HSE06 gives the (110) surface of TaNbWMo (P4mm) (9.0 Å film) (remark: doubtful: it includes the strain energy of another functional's geometry) a surface formation energy of 3.00 J m⁻².
PET-OMat-S (machine-learned potential) predicts that orthorhombic Ta₄TiWMo₁₀ (Cmmm, No. 65) has a V/N of 16.3 Å^3/atom.
r2SCAN gives a neutral Zr_Li center in cubic LiZrPdIn (F4̄3m, No. 216) (32-atom supercell) a total spin magnetic moment of the cell of 3 μ_B and a maximum spin magnetic moment on a single atom of 1.183 μ_B.
PBEsol+U gives a Br_S center in cubic Np₄SO₃ (Pm3̄m, No. 221) (1 out of 4) (remark: doubtful) a mean density of states in a window of roughly ±0.4 eV centred on E_F of 0.522 states/eV per atom and a spin polarization near the Fermi level of 23.77 %.
HISS predicts that a neutral Si-on-Ge antisite in Co2Ni2GeSi3 (Pm) (32-atom cell) has a mean density of states in a window of roughly ±0.4 eV centred on E_F of 0.178 states/eV per atom.
r2SCAN+rVV10 predicts that the (110) surface of Sc2In2GaN5 (C2/m) (12.1 Å film) has a conduction band minimum below the vacuum level of 3.40 eV.
sX-LDA predicts that the (112̄0) surface of trigonal La₂LuScO₆ (P3m1, No. 156) (d_slab = 5.6 Å) has a theoretical direct band gap of 3.623 eV.
MEAM (force field) gives trigonal Co₅Pd (P3̄m1, No. 164) (remark: without LO-TO splitting) an ω_max(Γ) of 314 cm^-1.